Computed values

At the GGA-PBEsol level, Cu3InRh2O6 [C2/m] shows a modulus of rigidity (Hill average) of 40.14 GPa, an E_Hill of 111.4 GPa, a maximum zone-centre phonon frequency ω_max of the modelled cell of 690.5 cm-1, an excess enthalpy over a mechanical mixture of R-3m CuRhO2 and R-3m CuInO2 of 0.070 meV per atom, a Voigt-Reuss-Hill Poisson ratio ν_VRH of 0.388 and a longitudinal wave velocity of the polycrystalline aggregate of 5.639 km s⁻¹.
According to rSCAN, the Ba-In-Bi compound BaInBi [P3m1] has a hole conductivity effective mass (directional harmonic mean) of 0.216 mₑ.
At the PET-OMat-S (machine-learned potential) level, PtAlSn [F-43m] shows a frequency of the lowest Γ-point optical mode (negative values denote imaginary frequencies) of 150.2 cm-1.
At the r2SCAN meta-GGA level, strontium gold phosphide (SrAuP) [P6_3/mmc] shows a frequency of the lowest Γ-point optical mode (negative values denote imaginary frequencies) of 57.49 cm-1.